Simulation summary

At the GAM level, a (100)-oriented surface of Ta4Ga2C (space group Pbam) (7.2 Å film) shows a vacuum work function of 4.22 eV.